{"compound": "BiAl(BO₃)₂", "space_group": "R-3c", "method": "r2SCAN meta-GGA", "E_f [eV/atom]": -2.48}